Simulation summary

| Compound | Symmetry | System | Method | Remark | Result | expt. |
|---|---|---|---|---|---|---|
| In₂N₅Sc₃ | R-3m | biaxially strained by -3% in the (0001) plane | PET-MAD-S 1.6 (machine-learned potential) | - | strain energy Es 32.46 meV/atom; average of the two in-plane principal stresses (tension taken as positive) -15.45 GPa | - |
| C₂SiV | P-4m2 | - | HSE06 | - | maximum spin magnetic moment on a single atom 0.810 μ_B | - |
| CaF₄Zn | P4/mmm | - | PBE | - | static k value 17.5 | - |
| Cs₂Ni₂O₃ | P2₁/c | - | PBE+U | - | cell parameter a 5.999 Å; lattice constant b 9.249 Å; cell length c 7.963 Å; angle β between the conventional lattice vectors a and c 121.8 degrees | - |
| AlCo₂Ga | Fm-3m | - | r2SCAN | - | elastic stiffness constant C44 147.8 GPa; Poisson's ratio (Voigt–Reuss–Hill average) 0.272; polycrystalline longitudinal sound velocity 6.650 km/s; polycrystalline transverse sound velocity 3.724 km/s; Debye temperature from elastic constants 549.0 K | - |
| Bi₂GeTe₄ | - | two-dimensional crystal, -0.5% in-plane biaxial strain | PBEsol | - | average nearest-neighbour interatomic distance 2.992 Å; vertical distance between the top and bottom atoms 11.16 Å; minimum first-shell distance around Bi 3.019 Å; distance from bismuth to the furthest atom in its first coordination sphere 3.217 Å | - |
| MoS₆TaW | - | two-dimensional crystal | PBEsol | - | calculated Eg 0.00 eV | - |
| InN₄Sc₃ | P-43m | biaxially strained by +1% in the (111) plane | PET-OMat-S+D3(BJ) (machine-learned potential) | - | cell volume per atom 14.8 Å³ per atom | - |
| 2H-Se₂W | P6₃/mmc | biaxially strained by +4.5% in the (0001) plane | PBE+D3(BJ) | doubtful | static k value 13.9 | unstrained Se2W (P63/mmc): static permittivity = 16 (in the basal plane) |
| CoGePtSi | Pmc2₁ | -1.5% uniaxial strain parallel to [100] | PBE | - | cell volume per atom 14.3 Å³ per atom | - |
| CaCN2 | R-3m | - | GW (G₀W₀@PBE) | - | calculated Eg 5.41 eV | - |
| LiSbSe₂ | P3m1 | - | LDA | - | cell volume per atom 27.2 Å³ per atom | - |